Simulation summary

| Crystal | Space group | System | Method | ΔE vs. the undeformed cell [meV atom⁻¹] | Uniaxial stress (tension positive) [GPa] |
|---|---|---|---|---|---|
| AuCl3 | P21/c | -1.5% uniaxial deformation along [100], cell otherwise fixed | r²SCAN+D3(BJ) | 0.654 | -0.372 |